First-principles data

Crystal & Space group & System & Method & Remark & Result \\
\hline
InBa & Cmcm & - & DFT-HSE06 & - & calculated electronic band gap 0.00 eV \\
AuPd2Ca3(110) surface & P4/mmm & thickness t = 7.4 Å & DFT-HSE06 & doubtful: it includes the strain energy of another functional's geometry & E_surf 0.68 J m⁻² \\
Zr4C2TeSe & P-6m2 & (11-20) surface, 6.9 Å film & DFT-r2SCAN & - & N(E) within ~0.2 eV of EF 0.541 states/eV per atom \\
FeZr2Sc & Pnma & - & DFT-r2SCAN & - & ΔHf 0.05 eV per atom \\
HfTiCN & Pmm2 & - & DFT-r2SCAN & - & lattice constant a 3.154 Å; lattice constant b 4.432 Å; unit-cell parameter c 6.326 Å \\
Al3PAs2(010) surface & Imm2 & thickness t = 11.9 Å & DFT (LDA) & - & calculated electronic band gap 1.07 eV \\
strontium selenite(100) surface & P21/m & thickness t = 8.4 Å & DFT-r2SCAN & - & VBM depth below vacuum 5.45 eV \\
BaScP2O8 & P-3m1 & neutral P vacancy, 36-atom cell & DFT-PBEsol & - & N(E) within ~0.4 eV of EF 0.559 states/eV per atom \\
PtU(11-20) surface & R-3m & thickness t = 8.5 Å & DFT-HSE06 & - & N(E) within ~0.2 eV of EF 0.619 states/eV per atom; spin polarisation of the electronic states near the Fermi level -11.41 %; maximum atom-resolved spin moment 2.292 μB \\
ZrSSe & P63mc & Cl substituting for S, 1 in 8 & r²SCAN+D3(BJ) & - & energy of substitution -0.12 eV \\
NbCrCN(11-20) surface & R3m & thickness t = 6.1 Å & PET-OMat-S (machine-learned potential) & - & E_surf 2.12 J m⁻² \\
Pt2Si3(10-10) surface & P63/mmc & thickness t = 6.8 Å & DFT-PBEsol & - & E_vac − EF 4.85 eV \\
Ru3Nb5 & P4/mmm & - & DFT-r2SCAN & - & ΔHf -0.21 eV per atom \\
boron monoselenide & Fmm2 & - & GW (G0W0@r²SCAN) & - & calculated minimum direct energy gap 4.305 eV \\
BiCu4Au8 & C2/m & neutral missing gold atom (v_Au) (site 2 of 4), supercell size: 26 atoms, reference: pure elements & DFT-r2SCAN & - & formation enthalpy 0.51 eV \\
Ga2CdZn2La2 & C2/m & - & SevenNet-0 (machine-learned potential) & - & polycrystalline transverse sound velocity 1.438 km s⁻¹; elastic Debye temperature θD 170.6 K \\